Computed values

At the PET-MAD-S 1.6 (machine-learned potential) level, YAl3B2N6 (P3m1) (at 10 GPa) shows a volume per atom of 9.6 Å³ per atom.
According to r²SCAN, AgCu5P (P4/mmm) has a formation enthalpy of 0.03 eV atom⁻¹.